B11 TiAg (P4/nmm), (101) surface, 13.5 Å film | DFT (r2SCAN) | average nearest-neighbour interatomic distance: 2.815 Å | z$_{max}$ − z$_{min}$ of the slab's atomic positions: 12.90 Å | minimum atomic pair distance r$_{min}$: 2.716 Å
orthorhombic FeCoPt$_2$ intermetallic (Pmmm), (110) face, slab thickness = 6.5 Å | DFT (PBEsol) | average nearest-neighbour interatomic distance: 2.580 Å | z$_{max}$ − z$_{min}$ of the slab's atomic positions: 4.268 Å | minimum atomic pair distance r$_{min}$: 2.566 Å
cubic BaB$_6$ (barium boride) (Pm$\bar{3}$m), (110) face, slab thickness = 9.0 Å | DFT (PBEsol) | average nearest-neighbour interatomic distance: 1.887 Å | z$_{max}$ − z$_{min}$ of the slab's atomic positions: 7.632 Å | minimum atomic pair distance r$_{min}$: 1.597 Å
cubic TaW$_2$Mo intermetallic (Fm$\bar{3}$m), (110) face, slab thickness = 9.0 Å | DFT (r2SCAN) | average nearest-neighbour interatomic distance: 2.693 Å | z$_{max}$ − z$_{min}$ of the slab's atomic positions: 6.797 Å | minimum atomic pair distance r$_{min}$: 2.673 Å
tetragonal CdZn$_4$Se$_4$Te (I$\bar{4}$m2), (100) face, slab thickness = 8.2 Å | DFT (r2SCAN) | average nearest-neighbour interatomic distance: 2.454 Å | z$_{max}$ − z$_{min}$ of the slab's atomic positions: 6.854 Å | minimum atomic pair distance r$_{min}$: 2.393 Å
tetragonal CaSn$_2$S$_3$ (calcium tin sulfide) (I4/mmm), (110) face, slab thickness = 5.7 Å | hybrid DFT (HSE06) | average nearest-neighbour interatomic distance: 2.611 Å | z$_{max}$ − z$_{min}$ of the slab's atomic positions: 2.985 Å | minimum atomic pair distance r$_{min}$: 2.543 Å
MgSm2IrO6 (P21/c), (010) surface, 8.4 Å film | DFT (PBEsol) | average nearest-neighbour interatomic distance: 2.034 Å | z$_{max}$ − z$_{min}$ of the slab's atomic positions: 7.465 Å | minimum atomic pair distance r$_{min}$: 1.919 Å
Ti2Ga3 (P4/m), (110) surface, 13.2 Å film | DFT (r2SCAN) | average nearest-neighbour interatomic distance: 2.653 Å | z$_{max}$ − z$_{min}$ of the slab's atomic positions: 12.24 Å | minimum atomic pair distance r$_{min}$: 2.610 Å
ZrTi2Nb6 (C2/m), (010) surface, 6.9 Å film | DFT (r2SCAN) | average nearest-neighbour interatomic distance: 2.706 Å | z$_{max}$ − z$_{min}$ of the slab's atomic positions: 4.746 Å | minimum atomic pair distance r$_{min}$: 2.639 Å
orthorhombic V$_3$Cu intermetallic (Cmmm), (010) face, slab thickness = 5.8 Å | DFT (r2SCAN) | average nearest-neighbour interatomic distance: 2.455 Å | z$_{max}$ − z$_{min}$ of the slab's atomic positions: 3.953 Å | minimum atomic pair distance r$_{min}$: 2.420 Å
CuAl5 (Pmmm), (110) surface, 6.7 Å film | DFT (r2SCAN) | average nearest-neighbour interatomic distance: 2.707 Å | z$_{max}$ − z$_{min}$ of the slab's atomic positions: 4.594 Å | minimum atomic pair distance r$_{min}$: 2.617 Å
YSc4N5 (I4/m), (100) surface, 14.4 Å film | DFT (r2SCAN) | average nearest-neighbour interatomic distance: 2.171 Å | z$_{max}$ − z$_{min}$ of the slab's atomic positions: 13.54 Å | minimum atomic pair distance r$_{min}$: 2.000 Å
triclinic Mg$_5$Rh$_4$Ga$_2$ intermetallic (P$\bar{1}$), (001) face, slab thickness = 14.9 Å | DFT (r2SCAN) | average nearest-neighbour interatomic distance: 2.547 Å | z$_{max}$ − z$_{min}$ of the slab's atomic positions: 13.64 Å | minimum atomic pair distance r$_{min}$: 2.387 Å
orthorhombic HfWO$_4$ (hafnium tungsten oxide) (Cmmm), (100) face, slab thickness = 6.8 Å | DFT (r2SCAN) | average nearest-neighbour interatomic distance: 1.946 Å | z$_{max}$ − z$_{min}$ of the slab's atomic positions: 6.516 Å | minimum atomic pair distance r$_{min}$: 1.866 Å
tetragonal MgIr$_4$ intermetallic (I4/m), (110) face, slab thickness = 4.3 Å | DFT (r2SCAN) | average nearest-neighbour interatomic distance: 2.512 Å | z$_{max}$ − z$_{min}$ of the slab's atomic positions: 2.480 Å | minimum atomic pair distance r$_{min}$: 2.480 Å
Cr5Mn (C2/m), (100) surface, 12.6 Å film | DFT (PBEsol) (remark: doubtful) | average nearest-neighbour interatomic distance: 2.400 Å | z$_{max}$ − z$_{min}$ of the slab's atomic positions: 11.16 Å | minimum atomic pair distance r$_{min}$: 2.372 Å
Fe4Co3 (R-3m), (0001) surface, 11.3 Å film | DFT (r2SCAN) | average nearest-neighbour interatomic distance: 2.388 Å | z$_{max}$ − z$_{min}$ of the slab's atomic positions: 10.45 Å | minimum atomic pair distance r$_{min}$: 2.338 Å
tetragonal Hf$_3$Ge$_2$ (hafnium germanide) (P4/mbm), (101) face, slab thickness = 8.1 Å | DFT (r2SCAN) | average nearest-neighbour interatomic distance: 2.687 Å | z$_{max}$ − z$_{min}$ of the slab's atomic positions: 7.486 Å | minimum atomic pair distance r$_{min}$: 2.552 Å
tetragonal Au$_3$InSb$_2$ (gold indium antimonide) (I4/mmm), (100) face, slab thickness = 4.0 Å | DFT (r2SCAN) | average nearest-neighbour interatomic distance: 2.672 Å | z$_{max}$ − z$_{min}$ of the slab's atomic positions: 3.917 Å | minimum atomic pair distance r$_{min}$: 2.652 Å
monoclinic Ag$_2$F$_5$ (silver fluoride) (C2/c), (100) face, slab thickness = 13.5 Å | DFT (PBEsol) | average nearest-neighbour interatomic distance: 2.002 Å | z$_{max}$ − z$_{min}$ of the slab's atomic positions: 11.88 Å | minimum atomic pair distance r$_{min}$: 1.949 Å
tetragonal Th$_2$NBiO (I$\bar{4}$m2), (100) face, slab thickness = 4.1 Å | DFT (PBEsol) | average nearest-neighbour interatomic distance: 2.408 Å | z$_{max}$ − z$_{min}$ of the slab's atomic positions: 3.497 Å | minimum atomic pair distance r$_{min}$: 2.175 Å
Ti2InN (R3m), (11-20) surface, 4.6 Å film | DFT (r2SCAN) | average nearest-neighbour interatomic distance: 2.192 Å | z$_{max}$ − z$_{min}$ of the slab's atomic positions: 3.260 Å | minimum atomic pair distance r$_{min}$: 1.909 Å
monoclinic NiWO$_4$, (110) face, slab thickness = 7.1 Å | DFT (PBEsol) (remark: not the ground state) | average nearest-neighbour interatomic distance: 1.862 Å | z$_{max}$ − z$_{min}$ of the slab's atomic positions: 8.264 Å | minimum atomic pair distance r$_{min}$: 1.699 Å
NbNi (P4/mmm), (110) surface, 7.6 Å film | DFT (r2SCAN) | average nearest-neighbour interatomic distance: 2.591 Å | z$_{max}$ − z$_{min}$ of the slab's atomic positions: 5.816 Å | minimum atomic pair distance r$_{min}$: 2.554 Å
AuAg4, (10-11) film, about 10 Å thick ({733} on the underlying cubic axes), with In for the outermost Ag | DFT (PBEsol) | average nearest-neighbour interatomic distance: 2.815 Å | height difference Δz between the highest and lowest atoms: 9.554 Å | nearest-neighbor distance between a substituted site and the rest of the film: 2.864 Å
monoclinic Mo$_2$Se$_3$Te (C2/m), free-standing 2D crystal, 2 ML | HSE06+D3 | average nearest-neighbour interatomic distance: 2.538 Å | height difference Δz between the highest and lowest atoms: 10.24 Å | mean interlayer d-spacing: 6.587 Å
orthorhombic ScPtAl intermetallic (Pnma), (001) face, slab thickness = 7.5 Å | DFT (r2SCAN) | average nearest-neighbour interatomic distance: 2.553 Å | z$_{max}$ − z$_{min}$ of the slab's atomic positions: 6.127 Å | minimum atomic pair distance r$_{min}$: 2.499 Å
MgS2C2O6F6 (R-3), sheet, 1 layer | HSE06+D3 | average nearest-neighbour interatomic distance: 1.423 Å | height difference Δz between the highest and lowest atoms: 7.722 Å | length of lattice vector a: 5.014 Å
16H polytype of CdI$_2$ (P6$_3$mc), free-standing 2D crystal, 1 layer thick | HSE06+D3 | average nearest-neighbour interatomic distance: 3.005 Å | height difference Δz between the highest and lowest atoms: 3.429 Å | length of lattice vector a: 4.274 Å
Sc2Mo2C3 (C2/m), (001) surface, 5.2 Å film | DFT (r2SCAN) | average nearest-neighbour interatomic distance: 2.094 Å | z$_{max}$ − z$_{min}$ of the slab's atomic positions: 3.235 Å | minimum atomic pair distance r$_{min}$: 1.965 Å
FePt5Zn4 (P4/mmm), (101) surface, 11.1 Å film | DFT (r2SCAN) | average nearest-neighbour interatomic distance: 2.591 Å | z$_{max}$ − z$_{min}$ of the slab's atomic positions: 10.52 Å | minimum atomic pair distance r$_{min}$: 2.539 Å
monoclinic W$_2$S$_3$Se (P2$_1$/m), free-standing 2D crystal, 2 ML | rev-vdW-DF2 | average nearest-neighbour interatomic distance: 2.434 Å | height difference Δz between the highest and lowest atoms: 9.650 Å | mean interlayer d-spacing: 6.236 Å